First-principles data

1. RuCoIrSi6 (Imm2): PET-OMat-S (machine-learned potential) lowest Γ-point phonon frequency excluding acoustic modes (imaginary reported as negative) 98.29 cm⁻¹
2. Al2SbAs (P3m1): r2SCAN+rVV10 lowest Γ-point phonon frequency excluding acoustic modes (imaginary reported as negative) 59.66 cm⁻¹
3. ZrGeSiO<sub>6</sub> (P2): rigid-ion Morse (force field) lowest Γ-point phonon frequency excluding acoustic modes (imaginary reported as negative) -38.70 cm⁻¹
4. Al<sub>2</sub>Ga<sub>3</sub>YN<sub>6</sub> (P3m1): PET-OMAD-S (machine-learned potential) lowest Γ-point phonon frequency excluding acoustic modes (imaginary reported as negative) 32.97 cm⁻¹